Computed values

When ScAl5N6 (C2/m) (-2% uniaxial strain along [010]) is calculated with mBJ, the computed min. direct gap is 4.388 eV.